Simulation summary

| Formula | Case | Method | Shortest distance from the central tantalum atom to a ligand fluorine atom [Å] | Maximum Ta–F distance (central atom to ligand) [Å] | r(Ta-N) [Å] | F-Ta-F bond angle (min.) [deg] | Widest angle at tantalum between two Ta–F bonds [deg] | Smallest F–Ta–N bond angle [deg] |
|---|---|---|---|---|---|---|---|---|
| gaseous TaF4(NH2)⁻ | doublet, anion of: amidotetrafluorotantalum | ωB97X-D3(BJ) | 1.928 | 2.007 | 1.991 | 90 | 180 | 89 |